Simulation summary

According to PET-OMAD-S (machine-learned potential), orthorhombic InB4P3As2 in Imm2 has a Debye temperature derived from elastic moduli of 583.1 K.
According to HSE06+D3(BJ), triclinic AsPO2F2 in P1 has a mean atomic volume of 15.5 Å^3/atom.
At the r2SCAN level, PbBiO2F in P21/m (+0.75% uniaxial strain along [001]) (remark: without LO-TO splitting) shows a top zone-centre optical mode of 485 cm^-1.
At the HSE12s level, InGa5ScSb7 in R3m shows an electron effective mass m* of 0.07 m_0.
At the HSE06 level, chalcopyrite MgSiN2 in I-42d shows a frequency of the lowest Γ-point optical mode (negative values denote imaginary frequencies) of 300.5 cm^-1.
According to rSCAN, orthorhombic HfZr2Pt3Zn3 in Amm2 (remark: doubtful: it includes the strain energy of another functional's geometry) has an excess enthalpy over a mechanical mixture of P-62m ZrPtZn and P-62m HfPtZn of -0.064 meV/atom.
According to PET-OMat-S (machine-learned potential), trigonal LaYGa2Si2 in P-3m1 has a polycrystalline shear modulus in the Voigt-Reuss-Hill approximation of 49.11 GPa, a polycrystalline Young's modulus (Hill) of 119.1 GPa, an elastic stiffness coefficient c11 of 148.8 GPa, an elastic stiffness coefficient c12 of 46.61 GPa, an elastic stiffness coefficient c13 of 41.76 GPa and an elastic stiffness coefficient c33 of 86.84 GPa.
At the HSE06 level, tetragonal WPtRh in P4/nmm (on the lattice of WPtCu) shows a theoretical band-gap energy of 0.00 eV.